Computed values

Formula  System  Functional  Remark  Quadrupole coupling constant C_Q of ¹¹⁵In [MHz]
low-density a-InGaZnO4 model with ρ = 5.53 g·cm⁻³  In atom (bonded to 5 O; 3.90 Å from the defect) at an O vacancy (charge +2; the missing O was bonded to 2 In, 1 Ga and 1 Zn; nearest metals Ga at 2.0 Å, Zn at 2.0 Å, In at 2.2 Å, In at 2.7 Å and In at 2.8 Å)  LAK on r2SCAN geometries  such values missed their lab check, which had only other elements; a learned potential made the glass  271